DFT results

crystal	case	theory	remark	shift of the vacuum level from the unmodified surface, relative to the potential deep in the slab [eV]
F/NH-terminated β-Si3N4(0001) (6.0 F/nm², 6.0 NH/nm²) after adsorption of 5.3 HF/nm²	1.50 nm² cell	r²SCAN+rVV10	a rebuilt layer, which a real surface needn't reach	-0.22
a rearranged form of hydroxylated hexagonal La2O3(0001), with OH, after replacing 0.8 OH per nm² by Cl	1.20 nm² cell	HSE06//r²SCAN+rVV10	-	0.26
pristine monoclinic HfO2(-111) slab after adding 6.9 HCl per nm² as adsorbate	1.31 nm² cell	HSE06//r²SCAN+rVV10	a rebuilt layer, which a real surface needn't reach	1.51
AlN(10-10), starting from the clean surface, with 2.2 N per nm² each exchanged for 3 Cl	0.93 nm² cell	RPBE//r²SCAN+rVV10	-	1.75
silicon (100)-(2×1) with a single hydrogen on each dimer atom, after 0.8 H per nm² are replaced by bromine	1.18 nm² cell	r²SCAN+rVV10	this method missed its lab check on level shifts	0.21
rearranged OH-terminated amorphous Al2O3 with 0.9 OH/nm² replaced by Br	1.11 nm² cell	RPBE//r²SCAN+rVV10	one patch of a glass that a learned potential made	0.33
2×1 dimer-reconstructed (100) face of Si0.5Ge0.5, with one H bonded to each dimer atom, once it has adsorbed 13.1 × 10¹⁴ O cm⁻²	1.23 nm² cell	HSE06//r²SCAN+rVV10	a rebuilt layer, which a real surface needn't reach; one random arrangement of the alloy; r2SCAN+rVV10 missed its lab check on level shifts	0.32
originally unterminated anatase TiO2(101) in which 5.2 oxygen atoms per nm² have each been exchanged for 2 bromine	1.16 nm² cell	r²SCAN+rVV10	a rebuilt layer, which a real surface needn't reach	1.20
hydroxylated m-ZrO2 (-111) surface, bridging OH density 4.5 nm⁻², following replacement of 1.5 OH nm⁻² by Cl	1.33 nm² cell	HSE06//r²SCAN+rVV10	-	0.58
initially bare Ge(100), with buckled dimers (p(2×2)), after adsorbing 0.8 O per nm²	1.28 nm² cell	HSE06//r²SCAN+rVV10	a rebuilt layer, which a real surface needn't reach; r2SCAN+rVV10 missed its lab check on level shifts	0.06
MgO(100), starting from the clean surface, with 8.5 O per nm² each exchanged for 2 F	1.41 nm² cell	RPBE//r²SCAN+rVV10	a rebuilt layer, which a real surface needn't reach	1.58
HF-modified wurtzite ZnO(10-10) (6.0 molecules/nm² adsorbed on the clean surface)	1.34 nm² cell	RPBE//r²SCAN+rVV10	a rebuilt layer, which a real surface needn't reach	0.85
restructured a-SiO2 terminated by free OH after adsorption of 4.1 HCl molecules per nm²	1.45 nm² cell	HSE06//r²SCAN+rVV10	a rebuilt layer, which a real surface needn't reach; one patch of a glass that a learned potential made	0.22
(0001)-oriented GaN with OH (θ = 0.75) and H2O (θ = 0.25) on separate top Ga atoms, after Br-for-OH substitution at an areal density of 5.7 × 10¹⁴ cm⁻²	1.05 nm² cell	HSE06//r²SCAN+rVV10	a rebuilt layer, which a real surface needn't reach; the polar slab has an unscreened field; the starting surface has a lower form	0.73
hydroxylated β-Ga2O3(010) surface (5.8 terminal OH nm⁻², 5.8 bridging OH nm⁻²) after substitution of Cl for 5.8 OH nm⁻²	1.37 nm² cell	HSE06//r²SCAN+rVV10	-	1.36
initially bare bixbyite Y2O3(111), after adsorbing 0.5 HCl per nm²	1.94 nm² cell	r²SCAN+rVV10	-	0.05
HF adsorbed at 2.3 nm⁻² on fluorinated bixbyite In2O3(111) bearing 3.4 bridge-bonded F per nm²	1.78 nm² cell	HSE06//r²SCAN+rVV10	a rebuilt layer, which a real surface needn't reach	0.25
initially clean InP(110) after adsorption of 12.2 F atoms per nm²	1.47 nm² cell	rev-vdW-DF2//r²SCAN+rVV10	a rebuilt layer, which a real surface needn't reach; r2SCAN+rVV10 missed its lab check on level shifts	0.89
O/diamond(100), coverage 7.9 O nm⁻², adsorbed on the clean 2×1 reconstruction with symmetric dimers	1.01 nm² cell	HSE06//r²SCAN+rVV10	a rebuilt layer, which a real surface needn't reach; r2SCAN+rVV10 missed its lab check on level shifts; r2SCAN+rVV10's magnetism here may be an artefact	1.31